DFT results

Compound & Symmetry & Case & Functional & Result \\
\hline
Ga2NP & P3m1 & -1.2% uniaxial strain along [0001] & r²SCAN+SOC & DOS near E$_{F}$ (about ±0.2 eV) 0.058 states/eV per atom \\
MnP-type PdSi & Pnma & - & PBE & longest Pd bond length in the first coordination shell 2.927 Å \\